Calculated properties

Hf2IrAl3 (R-3m, No. 166), neutral Ir vacancy (VIr), 24-atom cell / LDA / electronic density of states near the Fermi level (within about 0.4 eV) 0.723 states/eV per atom
Hf3Fe2Ni (P4/mmm, No. 123), neutral Ni-on-Fe antisite (NiFe), 24-atom cell / r²SCAN / electronic density of states near the Fermi level (within about 0.4 eV) 0.720 states/eV per atom
WIr2Rh (Amm2, No. 38), neutral W-on-Rh antisite (WRh), 32-atom cell / HSE06 / electronic density of states near the Fermi level (within about 0.4 eV) 0.431 states/eV per atom
CdSnGePAs (P1) / r2SCAN+SOC / electronic density of states near the Fermi level (within about 0.4 eV) 0.078 states/eV per atom
W3RhB3 (Cmcm, No. 63), neutral W vacancy (VW) (4-fold site), 42-atom cell / PBEsol / electronic density of states near the Fermi level (within about 0.4 eV) 0.407 states/eV per atom
Co2Ga3 (P-3m1, No. 164), Hg dopant on a Ga site (HgGa) (11-fold site), 16.7% Hg / HSE06 / electronic density of states near the Fermi level (within about 0.4 eV) 0.498 states/eV per atom
Rh2Ga5 (P-1, No. 2) / PBEsol / electronic density of states near the Fermi level (within about 0.4 eV) 0.238 states/eV per atom
Pd13Au3 (Amm2, No. 38) / BEEF-vdW / electronic density of states near the Fermi level (within about 0.4 eV) 1.535 states/eV per atom